{"compound": "2H-molybdenum sulfide selenide", "space_group": "P63mc", "method": "r2SCAN+rVV10 shifted to the HSE06 gap", "coefficient of direct absorption for 589 nm light [per μm]": 11}